{"formula": "reaction of HO₂⁻ with SiF₂-Si in aqueous solution (Si-Si bond oxidation, (100)-like edge of a Si10 cage cluster capped with H)", "case": "3 additional explicit water molecules, 1 M etchant, stepwise oxidation", "xc": "ωB97M-V/C-PCM//B3LYP-D4", "remark": "this method missed its lab check", "ΔG_RC relative to isolated reactants (T = 25 °C) [kJ mol⁻¹]": 22.6, "ΔG(INT) vs. separated reactants (adduct, 25 °C) [kJ mol⁻¹]": -53.1, "Gibbs energy at 25 °C of the second activated complex (formation of Si–O, scission of Si–Si and O–O, transfer of hydrogen) taking the separated reactants as zero [kJ mol⁻¹]": -25.7, "ΔG_PC relative to isolated reactants (T = 25 °C) [kJ mol⁻¹]": -579.4}
{"formula": "single H trapped at an O vacancy in amorphous Ga–Zn–O with an Ga:Zn cation ratio of 1:2", "case": "q = -1, d(H–Ga) = 1.68 Å, d(H–Zn) = 1.73 Å, d_min(H···O) = 2.62 Å", "xc": "DFT-r2SCAN", "remark": "a learned potential made the glass; this method's wavenumbers just missed their lab check", "largest harmonic wavenumber of the hydrogen vibrations [1/cm]": 1544, "Q_B(H) [e]": -0.43}